DFT results

compound, symmetry, method, result
Ba₂HfO₄, I4/mmm, r²SCAN, ε_inf 4.07; frequency of the lowest-lying optic mode at the zone centre 86 cm^-1; highest phonon frequency at Γ with the non-analytical term correction 640 cm^-1
Ca₂ErTaO₆, P2₁/c, r²SCAN, ε_inf 4.07; frequency of the lowest-lying optic mode at the zone centre 79 cm^-1; highest phonon frequency at Γ with the non-analytical term correction 796 cm^-1
La2SiO5, P21/c, HSE06, ε_inf 3.43; frequency of the lowest-lying optic mode at the zone centre 87 cm^-1; highest phonon frequency at Γ with the non-analytical term correction 1043 cm^-1
Ga₂Th₂O₇, Fd3̄m, r²SCAN, ε_inf 4.48; frequency of the lowest-lying optic mode at the zone centre 22 cm^-1; highest phonon frequency at Γ with the non-analytical term correction 604 cm^-1
Sc₂ZrO₅, C2/c, r²SCAN, ε_inf 4.36; frequency of the lowest-lying optic mode at the zone centre 123 cm^-1; highest phonon frequency at Γ with the non-analytical term correction 786 cm^-1
ScGaO₃, Pnma, r²SCAN, ε_inf 4.50; frequency of the lowest-lying optic mode at the zone centre 98 cm^-1; highest phonon frequency at Γ with the non-analytical term correction 743 cm^-1
Ra₃(AsO₄)₂, R3̄m, r²SCAN, ε_inf 3.28; frequency of the lowest-lying optic mode at the zone centre 47 cm^-1; highest phonon frequency at Γ with the non-analytical term correction 876 cm^-1
ZrTeO4, P21/c, r²SCAN, ε_inf 4.88; frequency of the lowest-lying optic mode at the zone centre 49 cm^-1; highest phonon frequency at Γ with the non-analytical term correction 783 cm^-1
NdSm2Ta3O12, P21/c, r²SCAN, ε_inf 4.65; frequency of the lowest-lying optic mode at the zone centre 45 cm^-1; highest phonon frequency at Γ with the non-analytical term correction 863 cm^-1
Ca₆HfO₈, Fm3̄m, HSE06, ε_inf 3.21; frequency of the lowest-lying optic mode at the zone centre 119 cm^-1; highest phonon frequency at Γ with the non-analytical term correction 625 cm^-1
LaSc(BO3)2, P-1, r²SCAN, ε_inf 3.50; frequency of the lowest-lying optic mode at the zone centre 82 cm^-1; highest phonon frequency at Γ with the non-analytical term correction 1398 cm^-1
LuHfTaO₆, Pc, HSE06, ε_inf 4.19; frequency of the lowest-lying optic mode at the zone centre 50 cm^-1; highest phonon frequency at Γ with the non-analytical term correction 862 cm^-1
Sr2HfSiO6, Fm-3m, r²SCAN, ε_inf 3.93; frequency of the lowest-lying optic mode at the zone centre 98 cm^-1; highest phonon frequency at Γ with the non-analytical term correction 862 cm^-1
ordered LuScGa₀.₅Al₁.₅O₆, P1̄, HSE06, ε_inf 3.86; frequency of the lowest-lying optic mode at the zone centre 120 cm^-1; highest phonon frequency at Γ with the non-analytical term correction 786 cm^-1
BaTa₂O₆, Pbam, r²SCAN, ε_inf 4.51; frequency of the lowest-lying optic mode at the zone centre 51 cm^-1; highest phonon frequency at Γ with the non-analytical term correction 851 cm^-1
BaAl2O4, P63/mcm, r²SCAN, ε_inf 2.93; frequency of the lowest-lying optic mode at the zone centre 45 cm^-1; highest phonon frequency at Γ with the non-analytical term correction 1005 cm^-1
Ba₂ThZrO₆, P2₁/c, r²SCAN, ε_inf 4.23; frequency of the lowest-lying optic mode at the zone centre 31 cm^-1; highest phonon frequency at Γ with the non-analytical term correction 743 cm^-1
PbNd₆O₄(PO₄)₄, P1̄, HSE06, ε_inf 3.36; frequency of the lowest-lying optic mode at the zone centre 37 cm^-1; highest phonon frequency at Γ with the non-analytical term correction 1178 cm^-1
Ca₂ScTaO₆, R3, r²SCAN, ε_inf 4.21; frequency of the lowest-lying optic mode at the zone centre 154 cm^-1; highest phonon frequency at Γ with the non-analytical term correction 820 cm^-1
SrNb2O6, Pbcn, HSE06, ε_inf 3.95; frequency of the lowest-lying optic mode at the zone centre 57 cm^-1; highest phonon frequency at Γ with the non-analytical term correction 934 cm^-1
double perovskite Y₂CoMnO₆, -, HSE06, ε_inf 5.28; frequency of the lowest-lying optic mode at the zone centre 104 cm^-1; highest phonon frequency at Γ with the non-analytical term correction 696 cm^-1
K₂Ba₂Te₃, I2₁3, r²SCAN, ε_inf 5.01
Tb₂Hf₂O₇, Ama2, HSE06, ε_inf 4.01; frequency of the lowest-lying optic mode at the zone centre 70 cm^-1; highest phonon frequency at Γ with the non-analytical term correction 817 cm^-1